Relaxed structures from a DFT study of a Ge dangling bond (backed by two Si and one Ge) near the interface of SiO2 on relaxed Si0.5Ge0.5(001)

They can include metastable forms and reference structures, such as a clean host or a free molecule. Learned potentials proposed many of the starting structures, and made any amorphous part.

A reaction's end (Ge47H6NO72Si89, net moment 1 μB), relaxed in r2SCAN:
215
Lattice="11.1006 0 0 0 11.1006 0 0.0499 0.6202 30.3851" pbc="T T T"
O 10.436 5.532 0.121
O 10.953 0.363 0.326
O 5.368 9.182 0.415
Ge 6.64 1.159 0.539
Ge 1.683 7.322 0.498
O 3.528 10.96 0.451
Si 4.696 4.781 0.714
Si 6.616 6.298 0.748
Si 0.961 1.471 0.811
Si 9.927 10.277 0.814
Si 9.523 4.444 0.914
Si 5.851 8.3 1.719
Si 2.708 0.321 1.833
Ge 5.625 2.93 1.93
Si 2.852 5.737 1.89
Ge 0.102 8.568 1.936
Si 8.233 0.159 2.058
Ge 10.975 3.034 2.118
Si 8.196 5.646 2.33
Ge 4.236 7.178 3.24
Ge 4.125 1.585 3.302
Si 1.458 4.378 3.319
Si 6.98 9.736 3.31
Si 1.534 9.893 3.309
Ge 9.732 7.172 3.362
Ge 9.599 1.566 3.471
Si 6.938 4.163 3.558
Ge 0.042 0.119 4.708
Si 2.787 2.988 4.718
Ge 0.036 5.713 4.73
Ge 5.513 5.671 4.747
Si 2.86 8.528 4.706
Ge 5.533 11.173 4.652
Si 8.371 8.519 4.776
Si 8.326 2.914 4.934
Ge 1.436 1.559 6.107
Ge 1.467 7.122 6.104
Ge 6.995 7.072 6.118
Si 4.162 9.874 6.126
Si 9.73 9.878 6.142
Ge 6.934 1.451 6.164
Si 4.114 4.328 6.151
Si 9.734 4.342 6.165
Ge 5.55 2.946 7.512
Ge 0.04 2.967 7.523
Si 2.769 5.687 7.517
Si 8.349 5.679 7.526
Ge 0.043 8.518 7.52
Ge 5.585 8.518 7.499
Si 2.794 11.233 7.497
Si 8.35 11.201 7.529
Ge 4.137 1.539 8.914
Ge 9.709 1.537 8.896
Si 1.437 4.325 8.914
Si 6.995 4.301 8.899
Ge 4.154 7.097 8.883
Ge 9.703 7.095 8.909
Si 1.455 9.877 8.914
Si 6.993 9.862 8.91
Si 2.795 2.975 10.281
Si 8.364 2.951 10.274
Ge 5.564 5.668 10.264
Ge 11.108 5.658 10.292
Si 2.811 8.503 10.284
Si 8.331 8.508 10.281
Ge 0.038 11.233 10.298
Ge 5.594 11.236 10.289
Si 9.692 9.863 11.644
Ge 1.463 1.572 11.691
Ge 7.02 1.566 11.692
Si 4.145 4.325 11.664
Si 9.698 4.294 11.683
Ge 1.447 7.06 11.667
Ge 6.974 7.086 11.666
Si 4.18 9.866 11.655
Ge 5.61 3.047 13.044
Si 8.325 5.652 13.02
Ge 11.08 8.47 12.988
Si 2.857 11.246 13.012
Si 8.374 11.222 13.05
Ge 0.046 2.993 13.102
Si 2.78 5.625 13.076
Ge 5.553 8.498 13.071
Si 1.414 9.865 14.257
Ge 4.273 1.568 14.412
Ge 9.71 6.986 14.416
Si 7.041 9.828 14.41
Ge 9.724 1.558 14.465
Si 6.934 4.455 14.5
Ge 4.082 7.076 14.454
Si 1.479 4.282 14.563
Si 2.638 8.506 15.717
Si 8.278 3.001 15.764
Si 8.395 8.454 15.772
Ge 0.113 11.187 15.767
Ge 5.734 11.225 15.801
Si 2.862 2.86 15.9
Ge 0.103 5.74 15.953
Ge 5.527 5.841 15.956
Ge 3.79 10.216 16.865
Si 2.076 0.81 16.955
Si 10.2 9.391 16.957
Si 0.855 7.757 17.095
Si 7.13 1.537 17.155
Si 4.253 4.264 17.24
Ge 9.668 4.288 17.261
Si 6.929 7.354 17.265
H 10.886 2.057 17.486
O 8.389 0.942 18.097
N 10.686 2.801 18.158
O 7.585 6.283 18.306
O 6.343 8.508 18.303
H 3.943 9.858 18.337
Si 5.522 2.647 18.408
O 3.322 5.079 18.389
O 9.785 9.821 18.51
O 1.852 0.745 18.63
H 0.467 3.075 18.592
O 1.084 7.654 18.749
O 4.349 1.584 18.866
H 10.119 2.375 18.89
Si 8.757 5.537 19.105
Si 8.892 10.971 19.204
O 0.89 5.184 19.516
Si 2.9 1.557 19.564
O 2.193 3.013 19.596
Si 2.393 4.601 19.62
O 9.85 6.628 19.616
O 6.231 3.129 19.792
Si 0.352 6.692 19.821
Si 6.518 9.101 19.798
O 7.565 10.331 19.867
O 9.842 0.676 20.284
O 8.12 4.81 20.413
O 5.078 9.627 20.353
Si 6.676 4.22 20.879
O 5.541 5.37 20.925
O 7.036 7.971 20.86
O 3.131 1.056 21.066
O 2.969 4.985 21.065
O 3.869 7.413 21.111
O 0.701 7.118 21.331
Si 4.177 5.901 21.595
Si 4.291 8.904 21.58
Si 10.391 11.397 21.782
O 2.994 9.737 22.033
O 9.894 9.879 21.977
O 0.889 11.417 22.045
Si 2.49 11.268 22.246
O 6.82 3.465 22.286
Si 6.815 7.956 22.472
O 5.395 8.707 22.773
O 9.705 1.275 22.854
Si 0.532 6.887 22.92
O 6.829 6.446 23.029
O 4.18 5.791 23.205
O 11.006 5.444 23.277
O 7.985 8.697 23.256
Si 9.524 9.103 23.338
O 10.589 7.934 23.534
O 3.034 0.65 23.686
O 1.948 7.068 23.66
Si 6.493 3.052 23.812
O 5.086 2.28 23.925
Si 9.206 1.968 24.226
O 9.703 3.477 24.175
O 7.596 1.978 24.296
Si 3.189 6.331 24.376
Si 10.072 4.984 24.52
Si 7.136 5.924 24.54
O 9.601 10.034 24.616
Si 3.989 1.425 24.749
O 6.533 4.423 24.69
O 8.739 5.881 24.687
O 2.72 5.068 25.247
O 3.935 7.406 25.312
O 3.065 2.487 25.528
O 9.773 1.27 25.57
O 6.511 6.985 25.597
O 4.675 11.538 25.846
O 10.875 5.071 25.907
Si 10.143 10.827 25.875
O 0.648 10.659 26.013
Si 3.137 3.905 26.28
Si 5.179 7.581 26.335
O 5.251 9.141 26.766
O 4.587 4.183 26.929
Si 4.489 10.535 27.125
O 9.459 10.227 27.213
O 2.898 10.289 27.303
Si 1.428 10.913 27.417
O 2.134 3.873 27.517
Si 10.603 5.031 27.496
O 1.366 1.39 27.7
O 4.96 6.689 27.665
O 9.097 5.542 27.818
O 10.794 3.513 28.072
Si 5.149 5.136 28.108
O 0.565 6.049 28.183
Si 1.17 2.863 28.304
O 6.697 4.698 28.251
O 5.005 11.147 28.548
Si 10.142 9.69 28.583
O 0.605 10.158 28.586
O 10.193 8.094 28.749
Si 7.967 5.384 28.966
Si 0.162 7.042 29.405
O 4.4 4.962 29.531
O 7.437 6.782 29.637
H 7.408 2.287 29.681
O 9.316 10.325 29.809
O 1.579 2.839 29.856
O 8.577 4.427 30.14
Si 5.047 11.262 30.194
H 2.761 8.94 30.355

A reaction's end (Ge47H6NO72Si89, net moment 1 μB), relaxed in r2SCAN:
215
Lattice="11.1006 0 0 0 11.1006 0 0.0499 0.6202 30.3851" pbc="T T T"
O 10.438 5.541 0.126
O 10.947 0.368 0.324
O 5.367 9.189 0.41
Ge 6.635 1.166 0.53
Ge 1.679 7.328 0.484
O 3.527 10.963 0.451
Si 4.692 4.788 0.705
Si 6.614 6.303 0.738
Si 0.957 1.475 0.802
Si 9.921 10.279 0.806
Si 9.521 4.451 0.909
Si 5.848 8.305 1.71
Si 2.703 0.327 1.827
Ge 5.62 2.937 1.921
Si 2.847 5.746 1.879
Ge 0.099 8.572 1.926
Si 8.227 0.167 2.048
Ge 10.973 3.04 2.109
Si 8.191 5.652 2.323
Ge 4.228 7.189 3.229
Ge 4.117 1.595 3.293
Si 1.452 4.388 3.307
Si 6.973 9.746 3.3
Si 1.524 9.901 3.302
Ge 9.725 7.182 3.35
Ge 9.591 1.576 3.459
Si 6.929 4.173 3.551
Ge 5.525 11.184 4.643
Ge 0.03 0.13 4.697
Si 2.779 2.999 4.709
Ge 0.027 5.723 4.716
Ge 5.503 5.684 4.737
Si 2.851 8.537 4.697
Si 8.363 8.53 4.766
Si 8.318 2.924 4.925
Ge 1.422 1.572 6.094
Si 4.106 4.341 6.141
Ge 1.454 7.131 6.092
Ge 6.985 7.085 6.106
Si 4.153 9.886 6.115
Si 9.72 9.891 6.133
Ge 6.923 1.463 6.154
Si 9.727 4.354 6.153
Ge 0.027 2.975 7.517
Ge 5.538 2.956 7.504
Si 2.756 5.7 7.513
Si 8.339 5.694 7.516
Ge 0.032 8.528 7.51
Ge 5.574 8.528 7.492
Si 2.783 11.249 7.487
Si 8.337 11.213 7.527
Ge 9.695 1.549 8.894
Ge 4.127 1.552 8.904
Si 1.417 4.337 8.908
Si 6.979 4.317 8.886
Ge 4.143 7.111 8.874
Ge 9.692 7.111 8.899
Si 1.437 9.896 8.898
Si 6.974 9.873 8.907
Si 2.781 2.98 10.28
Si 8.341 2.965 10.277
Ge 5.554 5.688 10.258
Ge 11.089 5.673 10.288
Si 2.795 8.522 10.274
Si 8.315 8.519 10.281
Ge 0.02 11.247 10.297
Ge 5.571 11.253 10.295
Ge 1.422 7.089 11.648
Si 9.673 9.878 11.644
Ge 1.438 1.588 11.693
Ge 6.988 1.584 11.704
Si 4.138 4.342 11.651
Si 9.684 4.306 11.683
Ge 6.953 7.103 11.669
Si 4.163 9.878 11.662
Si 2.771 5.664 13.046
Si 8.301 5.666 13.032
Ge 11.053 8.475 12.992
Si 2.821 11.254 13.033
Ge 0.026 3.004 13.105
Ge 5.559 3.052 13.074
Ge 5.532 8.506 13.081
Si 8.369 11.255 13.066
Si 1.373 9.87 14.273
Ge 4.23 1.558 14.438
Ge 9.693 6.996 14.418
Si 7.02 9.851 14.405
Ge 9.717 1.579 14.49
Si 1.452 4.349 14.515
Si 6.917 4.447 14.509
Ge 4.07 7.082 14.463
Si 2.617 8.509 15.718
Si 8.29 3.025 15.792
Si 8.383 8.478 15.764
Ge 0.09 11.211 15.788
Ge 5.692 11.223 15.821
Ge 0.049 5.725 15.958
Ge 5.53 5.863 15.97
Si 2.682 3 16.092
Ge 3.737 10.227 16.877
Si 2.015 0.82 17.008
Si 10.191 9.398 16.96
Si 7.127 1.534 17.149
H 1.697 3.573 17.113
Si 0.833 7.743 17.084
Ge 9.754 4.17 17.333
Si 4.286 4.299 17.299
Si 6.947 7.361 17.27
N 10.761 2.724 17.934
O 8.346 0.863 18.069
H 10.104 2.02 18.246
O 7.62 6.278 18.272
O 6.348 8.507 18.302
H 3.94 9.822 18.329
Si 5.536 2.635 18.425
O 3.416 5.094 18.498
O 9.769 9.79 18.516
O 1.867 0.731 18.677
H 0.224 2.968 18.739
O 1.075 7.644 18.733
O 4.364 1.56 18.847
Si 8.779 5.503 19.081
Si 8.883 10.948 19.214
O 0.918 5.175 19.509
Si 2.933 1.539 19.591
O 9.859 6.605 19.61
O 2.274 2.999 19.691
Si 2.412 4.585 19.665
O 6.236 3.099 19.815
Si 0.36 6.672 19.812
Si 6.511 9.088 19.806
O 7.563 10.31 19.895
O 9.832 0.646 20.283
O 8.1 4.827 20.401
O 5.07 9.614 20.358
Si 6.68 4.211 20.883
O 5.52 5.335 20.942
O 7.021 7.944 20.855
O 3.202 0.998 21.075
O 2.929 5.005 21.13
O 3.882 7.403 21.129
O 0.701 7.115 21.323
Si 4.172 5.89 21.619
Si 4.295 8.893 21.596
Si 10.408 11.391 21.768
O 9.941 9.865 21.986
O 0.91 11.432 22.021
O 2.993 9.711 22.068
Si 2.504 11.251 22.249
O 6.844 3.464 22.295
Si 6.822 7.945 22.468
O 5.41 8.705 22.783
O 9.719 1.257 22.853
Si 0.539 6.875 22.909
O 6.837 6.437 23.03
O 4.203 5.797 23.234
O 8.002 8.688 23.232
O 11.013 5.432 23.272
Si 9.541 9.088 23.334
O 10.596 7.914 23.544
O 3.032 0.644 23.695
O 1.953 7.06 23.654
Si 6.505 3.044 23.813
O 5.095 2.275 23.926
Si 9.215 1.956 24.216
O 9.707 3.468 24.174
O 7.604 1.965 24.297
Si 3.191 6.334 24.383
Si 10.075 4.977 24.51
Si 7.139 5.913 24.539
O 9.598 10.01 24.623
Si 3.992 1.423 24.744
O 6.541 4.412 24.7
O 8.743 5.872 24.692
O 2.716 5.073 25.256
O 3.924 7.412 25.329
O 3.071 2.487 25.527
O 9.784 1.26 25.563
O 6.508 6.976 25.596
O 4.675 11.538 25.848
O 10.877 5.063 25.903
Si 10.145 10.818 25.868
O 0.65 10.644 26.015
Si 3.137 3.905 26.276
Si 5.181 7.581 26.334
O 5.258 9.141 26.771
O 4.586 4.184 26.93
Si 4.491 10.533 27.12
O 9.458 10.231 27.213
O 2.9 10.285 27.312
Si 1.429 10.906 27.416
O 2.135 3.868 27.515
Si 10.602 5.026 27.487
O 1.362 1.383 27.702
O 4.966 6.693 27.672
O 9.098 5.54 27.817
O 10.792 3.51 28.072
Si 5.147 5.138 28.105
O 0.562 6.045 28.182
Si 1.168 2.859 28.296
O 6.693 4.695 28.26
O 5.005 11.152 28.545
Si 10.14 9.691 28.578
O 0.604 10.155 28.591
O 10.187 8.094 28.747
Si 7.967 5.385 28.96
Si 0.156 7.042 29.396
O 4.394 4.965 29.528
O 7.439 6.786 29.633
H 7.403 2.299 29.675
O 9.312 10.323 29.807
O 1.578 2.84 29.851
O 8.576 4.432 30.14
Si 5.043 11.267 30.185
H 2.76 8.948 30.351

A reaction's end (Ge47H6NO72Si89, net moment 1 μB), relaxed in r2SCAN:
215
Lattice="11.1006 0 0 0 11.1006 0 0.0499 0.6202 30.3851" pbc="T T T"
O 10.468 5.504 0.102
O 10.967 0.369 0.331
O 5.373 9.19 0.417
Ge 6.653 1.161 0.537
Ge 1.692 7.318 0.478
O 3.536 10.97 0.453
Si 4.706 4.776 0.717
Si 6.624 6.301 0.74
Si 0.967 1.479 0.833
Si 9.937 10.283 0.812
Si 9.534 4.442 0.902
Si 5.861 8.303 1.714
Si 2.721 0.326 1.838
Ge 5.644 2.932 1.932
Si 2.861 5.739 1.882
Ge 0.118 8.568 1.923
Si 8.245 0.163 2.058
Ge 10.975 3.039 2.131
Si 8.212 5.653 2.317
Ge 4.247 7.181 3.233
Ge 4.143 1.588 3.302
Si 1.47 4.383 3.315
Si 6.993 9.738 3.306
Si 1.547 9.892 3.303
Ge 9.749 7.176 3.351
Ge 9.606 1.567 3.476
Si 6.959 4.169 3.552
Ge 0.056 0.121 4.702
Si 2.805 2.993 4.715
Ge 0.052 5.721 4.724
Ge 5.532 5.677 4.739
Si 2.875 8.531 4.702
Ge 5.551 11.178 4.651
Si 8.39 8.522 4.769
Si 8.34 2.92 4.936
Ge 1.453 1.562 6.099
Si 4.137 4.334 6.145
Ge 1.483 7.126 6.099
Ge 7.016 7.074 6.109
Si 4.181 9.877 6.121
Si 9.749 9.881 6.136
Ge 6.949 1.456 6.163
Si 9.756 4.348 6.159
Ge 5.567 2.949 7.514
Ge 0.062 2.97 7.517
Si 2.792 5.695 7.517
Si 8.371 5.684 7.524
Ge 0.063 8.522 7.519
Ge 5.607 8.519 7.491
Si 2.814 11.239 7.496
Si 8.371 11.206 7.529
Ge 4.158 1.542 8.912
Ge 9.736 1.543 8.89
Si 1.455 4.33 8.909
Si 7.013 4.306 8.898
Ge 4.181 7.104 8.879
Ge 9.73 7.098 8.904
Si 1.472 9.885 8.912
Si 7.011 9.861 8.905
Si 8.387 2.95 10.278
Si 2.817 2.977 10.286
Ge 0.036 5.667 10.294
Ge 5.589 5.681 10.268
Si 2.836 8.508 10.286
Si 8.353 8.506 10.278
Ge 0.059 11.248 10.302
Ge 5.609 11.237 10.29
Si 9.714 9.865 11.634
Ge 1.478 1.589 11.704
Ge 7.036 1.56 11.691
Si 4.176 4.332 11.663
Si 9.732 4.298 11.682
Ge 1.478 7.067 11.671
Ge 6.995 7.096 11.676
Si 4.204 9.868 11.668
Ge 5.626 3.033 13.042
Si 8.358 5.661 13.028
Ge 11.108 8.481 12.981
Si 2.878 11.259 13.034
Ge 0.062 3.001 13.122
Si 2.82 5.641 13.094
Ge 5.572 8.496 13.091
Si 8.396 11.214 13.058
Si 1.429 9.874 14.27
Ge 4.286 1.582 14.428
Ge 9.749 7.009 14.402
Si 7.056 9.824 14.433
Ge 9.733 1.554 14.458
Si 6.978 4.419 14.482
Ge 4.135 7.071 14.498
Si 1.485 4.324 14.573
Si 2.667 8.515 15.731
Si 8.348 3.005 15.777
Si 8.411 8.43 15.784
Ge 0.112 11.213 15.767
Ge 5.74 11.237 15.817
Si 2.852 2.871 15.905
Ge 0.086 5.753 15.971
Ge 5.615 5.81 15.967
Si 10.211 9.405 16.934
Ge 3.774 10.256 16.872
Si 2.032 0.849 16.975
Si 0.862 7.787 17.093
Si 7.163 1.551 17.161
Si 4.313 4.237 17.221
Ge 9.831 4.153 17.254
Si 7.098 7.193 17.334
O 8.397 0.909 18.074
O 7.849 6.096 18.238
H 3.97 9.874 18.332
Si 5.531 2.62 18.422
O 3.481 5.077 18.416
O 6.443 8.322 18.357
O 9.82 9.817 18.493
O 1.837 0.756 18.642
O 1.055 7.792 18.756
O 4.342 1.575 18.882
Si 8.959 5.29 19.221
Si 8.911 10.957 19.182
O 1.035 5.319 19.374
O 2.198 3.05 19.55
Si 2.878 1.591 19.561
Si 2.457 4.624 19.577
O 9.917 6.553 19.662
O 6.174 3.173 19.807
Si 0.404 6.746 19.805
Si 6.571 9.026 19.806
O 7.582 10.286 19.821
H 10.999 3.469 19.946
O 9.825 0.643 20.297
O 5.109 9.552 20.315
N 10.134 3.795 20.363
H 9.531 2.985 20.466
O 7.957 4.954 20.479
Si 6.577 4.28 20.899
O 7.088 7.964 20.929
O 5.444 5.418 20.962
O 3.071 1.122 21.083
O 2.914 4.97 21.083
O 3.769 7.43 21.136
H 10.34 4.131 21.302
O 0.752 7.11 21.343
Si 4.082 5.923 21.627
Si 4.28 8.904 21.556
Si 10.361 11.354 21.786
O 3.011 9.783 21.996
O 9.845 9.842 21.988
O 0.855 11.378 22.068
Si 2.464 11.289 22.242
O 6.725 3.488 22.295
Si 6.794 7.957 22.52
O 9.665 1.244 22.847
O 5.361 8.699 22.769
Si 0.504 6.87 22.916
O 6.792 6.448 23.08
O 10.979 5.41 23.25
O 4.107 5.814 23.235
O 7.928 8.719 23.349
Si 9.483 9.078 23.355
O 10.503 7.867 23.508
O 2.991 0.656 23.698
O 1.873 7.074 23.74
Si 6.443 3.058 23.818
O 5.04 2.286 23.955
O 9.673 3.457 24.132
Si 9.162 1.95 24.21
O 7.554 1.976 24.275
Si 3.139 6.345 24.421
Si 10.047 4.959 24.507
Si 7.112 5.91 24.575
O 9.663 10.008 24.624
O 6.506 4.412 24.723
O 8.719 5.853 24.707
Si 3.946 1.42 24.765
O 2.694 5.071 25.289
O 3.907 7.412 25.351
O 9.725 1.263 25.562
O 3.028 2.478 25.562
O 6.493 6.965 25.646
O 10.861 5.02 25.891
Si 10.145 10.836 25.881
O 4.641 11.526 25.852
O 0.651 10.714 26.042
Si 3.124 3.901 26.304
Si 5.159 7.574 26.366
O 5.24 9.136 26.795
O 4.583 4.172 26.938
Si 4.477 10.532 27.138
O 9.458 10.226 27.216
O 2.889 10.286 27.344
Si 10.6 5.025 27.482
Si 1.426 10.927 27.453
O 2.14 3.884 27.557
O 4.932 6.682 27.698
O 1.378 1.396 27.772
O 9.095 5.537 27.809
O 10.799 3.523 28.096
Si 5.141 5.125 28.117
O 0.556 6.071 28.14
Si 1.175 2.879 28.343
O 6.693 4.698 28.254
Si 10.132 9.69 28.588
O 0.596 10.151 28.603
O 5.01 11.158 28.551
O 10.176 8.095 28.768
Si 7.968 5.383 28.959
Si 0.164 7.04 29.385
O 4.404 4.936 29.545
O 7.444 6.785 29.632
H 7.422 2.289 29.681
O 9.311 10.337 29.814
O 1.581 2.877 29.896
O 8.579 4.43 30.137
Si 5.054 11.269 30.193
H 2.773 8.936 30.341

A reaction's end (Ge47H6NO72Si89, net moment 1 μB), relaxed in HSE06:
215
Lattice="11.1006 0 0 0 11.1006 0 0.0499 0.6202 30.3851" pbc="T T T"
O 10.429 5.544 0.144
O 10.951 0.357 0.347
O 5.374 9.18 0.423
Ge 6.646 1.156 0.54
Ge 1.687 7.317 0.514
O 3.54 10.956 0.464
Si 4.702 4.792 0.735
Si 0.961 1.467 0.804
Si 6.62 6.3 0.773
Si 9.93 10.269 0.825
Si 9.521 4.45 0.929
Si 5.853 8.305 1.729
Si 2.711 0.326 1.833
Ge 5.632 2.928 1.932
Si 2.857 5.739 1.908
Ge 0.108 8.565 1.95
Si 8.235 0.156 2.063
Ge 10.984 3.037 2.12
Si 8.199 5.647 2.349
Ge 4.239 7.187 3.248
Ge 4.126 1.591 3.305
Si 1.464 4.379 3.328
Si 6.984 9.737 3.316
Si 1.54 9.901 3.313
Ge 9.735 7.176 3.374
Ge 9.602 1.569 3.471
Si 6.94 4.16 3.566
Ge 0.044 0.123 4.708
Si 2.791 2.992 4.725
Ge 0.04 5.714 4.735
Ge 5.516 5.676 4.748
Si 2.864 8.538 4.71
Ge 5.536 11.177 4.652
Si 8.373 8.524 4.784
Si 8.331 2.916 4.938
Ge 1.439 1.562 6.109
Ge 1.472 7.128 6.105
Ge 6.999 7.074 6.12
Si 4.165 9.881 6.129
Si 9.733 9.885 6.143
Ge 6.936 1.452 6.165
Si 4.116 4.335 6.153
Si 9.736 4.346 6.168
Ge 0.044 2.971 7.524
Ge 5.553 2.952 7.511
Si 2.774 5.693 7.518
Si 8.353 5.682 7.526
Ge 0.046 8.524 7.52
Ge 5.589 8.524 7.498
Si 2.798 11.238 7.498
Si 8.355 11.205 7.53
Ge 4.139 1.546 8.912
Ge 9.713 1.542 8.896
Si 1.442 4.33 8.912
Si 7 4.306 8.897
Ge 4.156 7.105 8.882
Ge 9.705 7.101 8.908
Si 1.46 9.882 8.911
Si 6.998 9.866 8.908
Si 2.798 2.983 10.277
Si 8.367 2.959 10.268
Ge 5.568 5.675 10.258
Ge 11.113 5.663 10.286
Si 2.813 8.511 10.281
Si 8.333 8.515 10.277
Ge 0.045 11.238 10.295
Ge 5.598 11.242 10.283
Si 4.182 9.873 11.647
Si 9.694 9.87 11.635
Ge 1.469 1.578 11.689
Ge 7.025 1.572 11.684
Si 4.146 4.334 11.655
Si 9.699 4.301 11.674
Ge 1.451 7.066 11.662
Ge 6.977 7.093 11.662
Ge 5.614 3.055 13.028
Si 8.329 5.656 13.008
Ge 11.081 8.478 12.977
Si 2.864 11.25 13.006
Si 8.38 11.227 13.035
Ge 0.047 3.003 13.09
Si 2.784 5.631 13.065
Ge 5.552 8.506 13.062
Si 1.419 9.87 14.245
Ge 4.279 1.576 14.398
Ge 9.725 1.565 14.45
Ge 9.71 6.996 14.402
Ge 4.08 7.085 14.446
Si 7.047 9.838 14.392
Si 1.481 4.293 14.549
Si 6.938 4.459 14.483
Si 8.28 3.006 15.748
Si 2.631 8.513 15.708
Ge 0.118 11.195 15.744
Si 8.395 8.466 15.754
Ge 5.74 11.234 15.783
Si 2.862 2.866 15.874
Ge 0.103 5.752 15.934
Ge 5.535 5.847 15.935
Ge 3.794 10.225 16.843
Si 2.083 0.819 16.931
Si 10.199 9.406 16.936
Si 7.131 1.549 17.145
Si 0.845 7.768 17.087
Si 4.254 4.265 17.21
Ge 9.675 4.293 17.239
Si 6.936 7.357 17.247
H 10.964 2.111 17.436
O 8.373 0.96 18.107
N 10.694 2.816 18.124
O 7.614 6.292 18.273
O 6.341 8.498 18.286
H 3.946 9.868 18.316
Si 5.512 2.653 18.386
O 3.332 5.076 18.361
O 9.78 9.846 18.483
O 1.855 0.758 18.604
H 0.434 3.105 18.621
O 1.063 7.657 18.741
O 4.343 1.585 18.831
H 10.099 2.339 18.799
Si 8.761 5.53 19.088
Si 8.885 10.977 19.197
Si 2.901 1.565 19.54
O 0.905 5.186 19.484
O 2.2 3.021 19.573
Si 2.406 4.605 19.592
O 9.854 6.603 19.623
O 6.188 3.148 19.776
Si 0.354 6.681 19.812
Si 6.51 9.098 19.777
O 7.563 10.32 19.846
O 9.829 0.673 20.285
O 5.071 9.628 20.321
O 8.103 4.797 20.377
O 7.019 7.977 20.848
Si 6.662 4.221 20.863
O 5.544 5.383 20.941
O 3.135 1.071 21.042
O 2.981 4.995 21.032
O 3.868 7.428 21.106
O 0.707 7.084 21.327
Si 4.172 5.915 21.587
Si 4.287 8.922 21.558
Si 10.398 11.408 21.779
O 2.994 9.761 22.008
O 9.935 9.886 21.986
O 0.896 11.454 22.024
Si 2.494 11.291 22.226
O 6.822 3.458 22.262
Si 6.805 7.985 22.458
O 5.39 8.742 22.751
O 9.707 1.271 22.858
Si 0.518 6.864 22.914
O 6.821 6.485 23.031
O 4.147 5.806 23.193
O 7.974 8.746 23.216
O 11.003 5.42 23.279
Si 9.523 9.098 23.324
O 10.543 7.892 23.497
O 3.037 0.666 23.669
O 1.917 7.067 23.679
Si 6.493 3.055 23.788
O 5.107 2.253 23.905
Si 9.218 1.958 24.235
O 9.766 3.447 24.223
O 7.612 2.011 24.289
Si 3.173 6.338 24.377
Si 10.074 4.974 24.528
Si 7.12 5.926 24.526
O 9.61 9.982 24.631
Si 4 1.424 24.737
O 6.495 4.433 24.652
O 8.718 5.837 24.665
O 2.731 5.075 25.256
O 3.933 7.409 25.304
O 3.098 2.502 25.512
O 9.746 1.226 25.571
O 6.506 6.981 25.593
O 4.666 11.534 25.842
O 10.859 5.12 25.918
Si 10.135 10.793 25.882
O 0.639 10.639 26.016
Si 3.147 3.909 26.283
Si 5.176 7.582 26.328
O 5.244 9.142 26.757
O 4.583 4.191 26.956
Si 4.485 10.534 27.122
O 9.456 10.204 27.224
O 2.894 10.293 27.302
Si 1.422 10.907 27.413
O 2.128 3.859 27.503
Si 10.595 5.038 27.503
O 1.352 1.385 27.677
O 4.96 6.696 27.659
O 9.093 5.545 27.842
O 10.788 3.51 28.044
Si 5.148 5.152 28.124
O 0.562 6.034 28.209
Si 1.157 2.855 28.284
O 6.692 4.709 28.273
O 5.001 11.136 28.549
Si 10.148 9.682 28.593
O 0.606 10.161 28.588
O 10.209 8.09 28.758
Si 7.965 5.389 28.988
Si 0.163 7.036 29.422
O 4.404 4.998 29.548
H 7.415 2.287 29.682
O 7.434 6.782 29.664
O 1.557 2.823 29.836
O 9.327 10.316 29.82
O 8.576 4.433 30.158
Si 5.051 11.254 30.195
H 2.766 8.93 30.362
